Computed values

Task: estimate the r²SCAN+rVV10 result for Cs2PtCl4F2 [I4/mmm].
Answer: minimum platinum–fluorine bond distance d_min 1.97 Å, minimum platinum–chlorine bond distance d_min 2.32 Å and minimum cesium–fluorine bond distance d_min 3.45 Å

Task: estimate the r²SCAN+rVV10 result for Sr6Sb3O2 [I4/mmm].
Answer: minimum strontium–oxygen bond distance d_min 2.42 Å and minimum strontium–antimony bond distance d_min 3.36 Å

Q: What does r²SCAN+rVV10 give for K3SnAs3 [Cm]?
A: The nearest-neighbour spacing d(As–As) is 2.53 Å, the minimum tin–arsenic bond distance d_min is 2.65 Å and the minimum potassium–arsenic bond distance d_min is 3.32 Å.

Q: What does r²SCAN give for MgCu2Ge [Cmcm]?
A: The minimum copper–germanium bond distance d_min is 2.42 Å and the minimum magnesium–germanium bond distance d_min is 2.68 Å.

Q: What does r²SCAN give for MgIn [Cm]?
A: The minimum magnesium–indium bond distance d_min is 3.03 Å.

Q: What does r²SCAN give for MgHf2Pd9 [P4/mmm]?
A: The minimum hafnium–palladium bond distance d_min is 2.75 Å, the nearest-neighbour spacing d(Pd–Pd) is 2.79 Å and the minimum magnesium–palladium bond distance d_min is 2.81 Å.

Task: estimate the r²SCAN+rVV10 result for Pu2BrCl4 [R-3m].
Answer: minimum plutonium–chlorine bond distance d_min 2.88 Å and minimum plutonium–bromine bond distance d_min 2.89 Å

Q: What does r²SCAN give for HfZr2Sn2 [P4/mbm]?
A: The minimum zirconium–tin bond distance d_min is 2.88 Å and the minimum hafnium–tin bond distance d_min is 2.96 Å.

Q: What does r²SCAN give for Au3As [Pmmn]?
A: The minimum gold–arsenic bond distance d_min is 2.52 Å.

Q: What does r²SCAN give for SrNi4C2 [Cmmm]?
A: The minimum nickel–carbon bond distance d_min is 1.88 Å and the minimum strontium–nickel bond distance d_min is 3.06 Å.

Q: What does r²SCAN give for Y2Zn3Ga4Al [P-4m2]?
A: The minimum zinc–gallium bond distance d_min is 2.38 Å, the minimum gallium–aluminum bond distance d_min is 2.56 Å and the minimum yttrium–zinc bond distance d_min is 3.13 Å.

Q: What does r²SCAN give for Ag3CrS4 [I-42m]?
A: The minimum chromium–sulfur bond distance d_min is 2.15 Å and the minimum silver–sulfur bond distance d_min is 2.51 Å.